PBEsol run on Cu2ZrWO6 (11-20) surface (R-3), film thickness 7.8 Å finished: EA = 4.6 eV
PBE+D3(BJ) run on InGaS2 (P-3m1), sheet, 4 layers finished: ionization energy = 5.7 eV
r2SCAN+D3(BJ) run on alpha-sodium thioantimonate finished: orientationally averaged effective hole mass (harmonic average) = 1.051 m0
SevenNet-l3i5 (machine-learned potential) run on TiNbGeSi3 (C2) finished: frequency of the lowest Γ-point optical mode (negative values denote imaginary frequencies) = 125.5 1/cm
LDA run on CrFeAl2 (P4/mmm) finished: electronic density of states near the Fermi level (within about 0.4 eV) = 0.847 states/eV per atom, largest local magnetic moment (spin contribution) = 2.175 Bohr magnetons
r2SCAN+rVV10 run on Ta2BP (11-20) surface (R-3m), film thickness 10.0 Å finished: electronic density of states near the Fermi level (within about 0.2 eV) = 0.314 states/eV per atom
PBE+D3(BJ) run on Sn2Mo2S7Se (Pm), neutral Sn vacancy (next to 6 S), 24-atom host supercell finished: mean outward relaxation of the nearest neighbours around the defect = -0.068 Å, maximum displacement of a host atom from its unrelaxed position = 0.226 Å
r2SCAN+rVV10 run on Sb4SeTe5 (P-1), neutral Te vacancy (site 1 of 3), 30 atoms per supercell, pure elements as reference (remark: doubtful: it includes the strain energy of another functional's geometry) finished: formation energy = 1.5 eV
RPBE run on Al6As5P (P31m) (remark: doubtful) finished: CBM effective mass = 0.32 m0
LDA (VWN) run on CoNiCd2Sb8 (P-1) finished: calculated bandgap = 0.0 eV
PBE run on InGaAlAs3 (11-20) surface (P3m1), film thickness 4.2 Å finished: ionization energy = 5.3 eV
SCAN run on Ge4Si3C (Cm), (010) surface, 3.8 Å film (remark: doubtful: it includes the strain energy of another functional's geometry) finished: surface energy σ = 0.8 J/m^2